First-principles data

compound	functional	remark	result
cubic YNiBi(110) deposited on tetragonal CuGaSe2(110)	r²SCAN+rVV10	-	interface separation energy 1.28 J/m²; minimum interfacial distance 2.26 Å; interface dipole barrier -1.19 eV
cubic K2O(111) deposited on cubic NaCl(100)	r²SCAN+rVV10	-	interface separation energy 0.265 J/m²; minimum interfacial distance 2.34 Å; interface dipole barrier -1.11 eV
I4/mmm BaO2(001) on Fm-3m PbSe(100)	r²SCAN+rVV10	-	interface separation energy 0.435 J/m²; minimum interfacial distance 2.93 Å; interface dipole barrier -0.441 eV
cubic Ir(111) deposited on fcc Pd(111)	r²SCAN+rVV10	-	interface separation energy 4.81 J/m²; minimum interfacial distance 2.72 Å; contact potential difference Φ(Ir) − Φ(Pd) 0.280 eV
TiO2(110) [P42/mnm] deposited on β-TeO3(12-32)	r²SCAN+rVV10	-	interface separation energy 0.460 J/m²; minimum interfacial distance 1.86 Å; interface dipole barrier -1.75 eV
Ag(001) bonded to S-terminated Ti2SC(0001) (211 MAX structure)	r²SCAN+rVV10	-	work of interfacial separation per unit area 1.66 J/m²; work of adhesion (capped at twice the metal surface energy) 1.66 J/m²; equilibrium contact angle 73.6 °; vertical distance across the interface 2.40 Å
rhombohedral PdCoO2(01-12) deposited on orthorhombic PbBi2S4(001)	r²SCAN+rVV10	this method failed a lab check: work of separation	interface separation energy 0.958 J/m²
C2/c Y2GeO5(20-1) on P63/mmc MoTe2(0001), fit 2	r²SCAN+rVV10	-	interface separation energy 0.386 J/m²; minimum interfacial distance 2.82 Å; interface dipole barrier 0.0300 eV